Simulation summary

According to rev-vdW-DF2, the reaction Mo(OH)* → Mo* + OH* on Mo/N-terminated β-Mo2N(001) (remark: this method puts whole depositions too far uphill) has a ΔEr (each adsorbed species calculated separately) of 0.71 eV. According to RPBE//rev-vdW-DF2, cyclo[CH(O)CHCH2CH2CHCH]* → chd* + O* on Rh(211) (chd: 1,3-cyclohexadiene) (remark: not checked against measurements) has a ΔEr (each adsorbed species calculated separately) of -1.62 eV. At the r2SCAN+rVV10 level, the reaction Si-H + HF → Si-F + H2 of one molecule with one Si-H bond in amorphous SiN:H containing 20 at.% hydrogen (modeled as Si44N62H26) (at one 1.47 Å bond picked as typical, with the attacked Si bonded to H at 1.47, N at 1.74, N at 1.75 and N at 1.77 Å, and the leaving H to 1 Si) (remark: this method missed its lab check on reaction energies; the glass is a bond-switching model) shows an E(reacted glass) + E(gas-phase by-product) − E(pristine glass) − E(gas-phase reactant) of -1.50 eV. According to rev-vdW-DF2//r2SCAN+rVV10, the reaction O-Hf(C5H5)(NMe2)2* + OH → O-Hf(C5H5)(NMe2)(NMeCH2)* + H2O (hydrogen abstraction by a radical; following O-H* + HfCp(NMe2)3 → O-Hf(C5H5)(NMe2)2* + HNMe2; the grafted Hf is bonded to one O of the surface) on low-cristobalite SiO2(101) with 4.9 single silanol groups per square nanometre (1.63 nm² cell) (remark: not checked against measurements) has a reaction energy ΔE, separated reactants → separated products of -1.40 eV and a reaction energy at the most stable site found, from separated reactants to separated products of -1.46 eV. At the RPBE//rev-vdW-DF2 level, Al(CH3)2(ads) → Al(CH3)(ads) + CH3(ads) on Mo(321) (remark: this method puts whole depositions too far uphill) shows a ΔEr (each adsorbed species calculated separately) of -0.58 eV. According to r2SCAN+rVV10//rev-vdW-DF2, the reaction Ti(N(CH3)2)4* → Ti(N(CH3)2)3* + N(CH3)2* on Si-terminated TiSi(210) (axes b < c < a) (remark: this method puts whole depositions too far uphill) has a ΔEr (each adsorbed species calculated separately) of -0.93 eV. At the RPBE//rev-vdW-DF2 level, CH2OH(ads) → CH2(ads) + OH(ads) on Cu(111) (remark: not checked against measurements) shows a ΔEr (each adsorbed species calculated separately) of 0.07 eV. At the RPBE//r2SCAN+rVV10 level, the reaction H* + H* → H2(g) (recombinative desorption) at two neighbouring top atoms (Ge-H and Ge-H) on H-passivated Ge(111) (1.25 nm² cell) (remark: not checked against measurements) shows a ΔE_rxn (separated products) of 1.07 eV, a reaction energy to the adsorbed products, before desorption of 1.35 eV and a desorption energy of the volatile product of -0.28 eV. According to RPBE//rev-vdW-DF2, *RuO(CH2CHCHCH2) → *Ru(CH2CHCHCH2) + *O over Ru(0001) (remark: this method puts whole depositions too far uphill) has a ΔEr (each adsorbed species calculated separately) of -0.33 eV. At the RPBE//rev-vdW-DF2 level, the reaction SiCl* + H* → HCl* + Si* on Si-terminated Mo5Si3(110) (remark: not checked against measurements) shows a ΔEr (each adsorbed species calculated separately) of 1.61 eV. At the r2SCAN+rVV10 level, the reaction MeSH → SMe* + H* (by S-H scission, with the H going to the surface's N; MeSH = methanethiol) on bare TiN(100) (1.16 nm² cell) (remark: not checked against measurements) shows an energy change of reaction from isolated reactants to adsorbed products of -0.79 eV. According to optB88-vdW//r2SCAN+rVV10, the reaction [C6H6N]* + MoCl5 → Cl* + [C6H6N]MoCl4 at a full inhibitor layer of aniline (bound by aniline + OH* → C6H6N* + H2O; 4.2 per nm²) on native copper oxide modeled as Cu2O(100) with 5.6 bridging OH nm⁻² (1.43 nm² cell) (remark: not checked against measurements; a surface atom is drawn up, over an unknown barrier; in the adsorbed product the ligand only bridges to the surface; other bonds change too) has an energy change of reaction from isolated reactants to adsorbed products of 0.54 eV. At the HSE06-D3(BJ)//r2SCAN+rVV10 level, the reaction O-H* + MoO2Br2 → O-MoO2Br* + HBr on amorphous Al2O3 with 7.2 OH/nm² (1.11 nm² cell) (remark: not checked against measurements; one patch of a glass that a learned potential made; other bonds change too; the slab has a lower form) shows an energy change of reaction from isolated reactants to adsorbed products of -1.64 eV, an overall reaction energy, separated reactants to separated products of -1.08 eV and a ΔE_des (gaseous product) of 0.56 eV. According to HSE06-D3(BJ)//r2SCAN+rVV10, the reaction BCl3(g) → BCl2* + Cl* (dissociative adsorption) at the two atoms of one dimer (bare Ge and bare Ge) on otherwise hydrogen-terminated Si(001) 2x1 surface (2.36 nm² cell) (remark: not checked against measurements) has a reaction energy relative to the separated reactants of -1.74 eV. At the r2SCAN+rVV10//rev-vdW-DF2 level, the reaction SiI3* → SiI2* + I* on Ni-terminated δ-Ni2Si(100) (axes b < a < c) (remark: not checked against measurements; a bond is so stretched that an adsorbate may be little more than its pieces) shows a ΔEr (each adsorbed species calculated separately) of -0.85 eV. At the RPBE//rev-vdW-DF2 level, SiH2I2_ad → SiHI2_ad + H_ad on RhSi(011) (MnP-type, Si-terminated, axes b < a < c) (remark: not checked against measurements) shows a ΔEr (each adsorbed species calculated separately) of -1.32 eV. At the RPBE//rev-vdW-DF2 level, AlH(CH3)Cl* → AlH(CH3)* + Cl* on the Al-terminated Al3Ti(110) surface (remark: this method puts whole depositions too far uphill) shows a ΔEr (each adsorbed species calculated separately) of 0.15 eV. According to ωB97M-V//r2SCAN+rVV10, the reaction O-H* + HfCl4 → O-HfCl3* + HCl at a full inhibitor layer of hexanethiol (bound by HexSH + OH* → C6H13S* + H2O; 4.2 per nm²) on amorphous HfO2 with 6.7 OH/nm² (1.19 nm² cell) (remark: not checked against measurements; one patch of a glass that a learned potential made; the separated products may be too high) has an overall reaction energy, separated reactants to separated products of 0.19 eV. At the rev-vdW-DF2 level, SiH3OH* dissociation to SiH3* + OH* on Mo3Si(110)-Si (remark: not checked against measurements) shows a ΔEr (each adsorbed species calculated separately) of 0.24 eV. According to optB88-vdW//rev-vdW-DF2, CH3C(O)2CHC(CH3)O* → acac* + O* on the Ir(111) surface (acac: acetylacetonate) (remark: not checked against measurements) has a ΔEr (each adsorbed species calculated separately) of -0.14 eV. At the rev-vdW-DF2//r2SCAN+rVV10 level, the reaction [C2H3O2]* + MoF6 → F* + [C2H3O2]MoF5 at a full inhibitor layer of acetic acid (bound by AcOH + NH2* → C2H3O2* + NH3; 4.3 per nm²), less one molecule per cell, on a-Si3N4 slab terminated by NH2 (4.3 nm⁻²) and NH (4.3 nm⁻²) (1.16 nm² cell) (remark: not checked against measurements; its edge-sharing tetrahedra may be unusually reactive; one patch of a glass that a learned potential made; the slab has a lower form) shows an overall reaction energy, separated reactants to separated products of -0.09 eV. At the r2SCAN+rVV10//rev-vdW-DF2 level, the reaction NH2* → NH* + H* on Si-terminated NiSi2(111) (remark: not checked against measurements) shows a ΔEr (each adsorbed species calculated separately) of 1.06 eV. At the ωB97M-V//r2SCAN+rVV10 level, the reaction Cl* + PH3 → PH2* + HCl on Si(100)-(2×1):Cl with one Cl per dimer atom (1.18 nm² cell) (remark: not checked against measurements) shows an overall reaction energy, separated reactants to separated products of 0.46 eV. At the optB88-vdW//rev-vdW-DF2 level, *CH3C(O)N → *CH3CO + *N over Ni(111) (remark: not checked against measurements) shows a ΔEr (each adsorbed species calculated separately) of 0.38 eV.